Simulation summary

Formula & Space group & System & observed & Method & Remark & Result \\
\hline
Sr2CdTeO6 & C2/m & on the lattice of Sr2MgTeO6 & - & DFT (PBE) & doubtful & harmonic average of the effective mass of holes over crystal directions 1.060 m_e \\
Ca2H3PO6 & P-62m & +3.6% uniaxial strain along [0001] & - & DFT (r2SCAN) & doubtful & harmonic average of the effective mass of holes over crystal directions 4.631 m_e \\
ScInYN3 & P-3m1 & +1.5% biaxial strain in the (0001) plane, other dimensions held & - & DFT (PBE) & - & harmonic average of the effective mass of holes over crystal directions 0.566 m_e; E(ε) − E(0) 7.313 meV/atom; mean biaxial stress (tension positive) 5.997 GPa \\
ordered Mg0.5Cd0.5Te & R3m & +1.5% biaxial strain in the (0001) plane, other dimensions held & - & DFT (PBEsol) & - & harmonic average of the effective mass of holes over crystal directions 0.355 m_e; E(ε) − E(0) 3.874 meV/atom; mean biaxial stress (tension positive) 1.280 GPa \\
Sc3TaO7 & Cmmm & - & - & DFT (PBEsol) & - & harmonic average of the effective mass of holes over crystal directions 0.718 m_e \\
cinnabar-type mercury telluride & - & +2% biaxial strain in the (0001) plane & unstrained HgTe (F-43m): hole mass 0.42 m_e (from low-temperature measurements) & DFT (PBE) & - & harmonic average of the effective mass of holes over crystal directions 0.756 m_e; E(ε) − E(0) 1.056 meV/atom; mean biaxial stress (tension positive) 0.244 GPa \\
InS (indium monosulfide) & - & 2D sheet, +0.8% uniaxial strain in its plane, at right angles to a shortest lattice vector & - & DFT (PBE) & doubtful & harmonic average of the effective mass of holes over crystal directions 3.748 m_e \\
ordered W0.75Mo0.25Se1.5Te0.5 & Pm & - & - & PBE+D3(BJ) & - & harmonic average of the effective mass of holes over crystal directions 1.014 m_e \\